Simulation summary

1. sodium copper iron fluoride (NaCuFeF6) [Pc, #7]: r2SCAN+U formation energy from the elements -2.45 eV atom⁻¹
2. Ni7Zn2Te [P4/nmm]: GGA-PBE formation energy from the elements -0.14 eV atom⁻¹
3. YPt2GaGe [Cmme], no spin: r2SCAN meta-GGA formation energy from the elements -1.01 eV atom⁻¹
4. TbRh2Zn intermetallic [Fm-3m, #225]: GGA-PBE formation energy from the elements -0.61 eV atom⁻¹
5. (Se5S3)(Br2)2 [Cm, #8]: r2SCAN+D4 formation energy from the elements 0.04 eV atom⁻¹
6. Tm2PtZn3 intermetallic [R-3m, #166]: r2SCAN meta-GGA formation energy from the elements -0.67 eV atom⁻¹
7. Ba(OH)2·H2O [Pmc21, #26]: GGA-PBE formation energy from the elements -1.48 eV atom⁻¹; vs expt.: Ba(OH)2(H2O) (phase not stated): formation enthalpy = -1.617 eV/atom (298 K)
8. Sr2AsI2 [C2/m, #12]: r2SCAN+rVV10 formation energy from the elements -1.68 eV atom⁻¹
9. YNiSb [R-3m], no spin: r2SCAN meta-GGA formation energy from the elements -0.84 eV atom⁻¹
10. NiTeSe [C2/m, #12]: r2SCAN meta-GGA formation energy from the elements -0.27 eV atom⁻¹
11. 1T-ZrS2 [P-3m1]: r2SCAN meta-GGA formation energy from the elements -1.79 eV atom⁻¹; vs expt.: formation enthalpy = -577.4 kJ/mol (hexagonal, 298 K)
12. Zr2PI2 [R-3m, #166]: r2SCAN+rVV10 formation energy from the elements -1.34 eV atom⁻¹